DFT results

* Mg4NiPtS8 (C2/m, #12), ε_[100] = -1.6%, uniaxial: r2SCAN (remark: doubtful: the average over energy may be far from the value at the Fermi level itself, and can even change the other way) DOS within ~0.4 eV of E_F 0.346 states/eV per atom
* WSeTe (P63mc, #186): PET-OMat-S (machine-learned potential) (remark: doubtful: it includes the strain energy of another functional's geometry) enthalpy of formation -0.3 eV per atom
* CS2 (P42/mnm): HSE06+D3 (remark: doubtful) direction-averaged hole mass m_h (harmonic mean) 1.135 m0
* TiAgCuAl (F-43m): MS1 DOS within ~0.2 eV of E_F 0.444 states/eV per atom, mean magnitude of the group velocity on the Fermi surface 4.809 10⁵ m/s